First-principles data

ScV2N2Br [P-6m2], +4.5% uniaxial strain along [1-100]
functional: r2SCAN+rVV10
mean atomic volume: 13.4 A^3/atom

2H-aluminum monophosphide, lattice fixed to that of GaP
functional: DFT-PBE
orientationally averaged effective hole mass (harmonic average): 0.434 m_0

orthorhombic ordered Zr<sub>0.5</sub>Ti<sub>0.5</sub>Si [Pmm2]
functional: WC
remark: doubtful: it includes the strain energy of another functional's geometry
E<sub>f</sub>: -0.57 eV/atom

orthorhombic Ba<sub>3</sub>B<sub>2</sub>As<sub>4</sub> [P2<sub>1</sub>2<sub>1</sub>2<sub>1</sub>], at 4 GPa
functional: PET-OMat-S (machine-learned potential)
mean atomic volume: 28.7 A^3/atom

CoAgGe2 [Pmn21]
functional: DFT-r2SCAN
E<sub>f</sub>: 0.20 eV/atom

tetragonal ordered Sr<sub>0.5</sub>Ca<sub>0.5</sub>TiO<sub>3</sub> [P4/mmm], lattice fixed to that of SrCaHf<sub>2</sub>O<sub>6</sub>
functional: DFT-PBE
remark: doubtful
orientationally averaged effective hole mass (harmonic average): 1.304 m_0

C15 TiCo<sub>2</sub>
functional: DFT-PBE
N(E<sub>F</sub>): 1.438 states/eV per atom

trigonal strontium hafnium sulfide (SrHfS<sub>3</sub>) [P3m1]
functional: DFT-PBE
softest optical mode frequency at q = 0 (negative if unstable): 81.52 cm⁻¹

SnSiO4 [P2], -1% biaxial strain in the (001) plane
functional: PET-MAD-S 1.6+D3(BJ) (machine-learned potential)
strain energy: 0.428 meV/atom
⟨σ<sub>∥</sub>⟩ (tension positive): -0.486 GPa

ScAlN2 [P3m1]
functional: AM05
conduction-band effective mass: 0.30 m_0

orthorhombic Mg<sub>5</sub>ZnO<sub>6</sub> [Cmmm]
functional: PBEsol+D3
mean atomic volume: 9.4 A^3/atom

Ni4SiGe3 [Pmn21], +1.5% uniaxial strain along [001]
functional: DFT-PBEsol
D(E) averaged from about 0.4 eV below to about 0.4 eV above E<sub>F</sub>: 0.312 states/eV per atom
uniaxial normal stress (compression negative): 1.488 GPa